{"formula": "Zr2N2O", "sg": "I4/mmm, no. 139", "xc": "HSE06", "computed smallest direct gap [eV]": 3.063}
{"formula": "SnCdAg2STe3", "sg": "Cm, no. 8", "case": "under uniaxial strain of -2% in the [010] direction", "xc": "HSE06", "computed smallest direct gap [eV]": 0.410}